Calculated properties

r2SCAN gives the (110) surface of FeCo2Pt5Ni2 in P4/mmm (5.7 Å film) an electronic density of states near the Fermi level (within about 0.2 eV) of 0.912 states/eV per atom, a spin polarization near the Fermi level of -65.02 % and a maximum local spin moment of 3.472 Bohr magnetons.

r2SCAN gives the (11-20) surface of CaLaRh4In2 in P-6m2 (11.3 Å film) an electronic density of states near the Fermi level (within about 0.2 eV) of 0.682 states/eV per atom.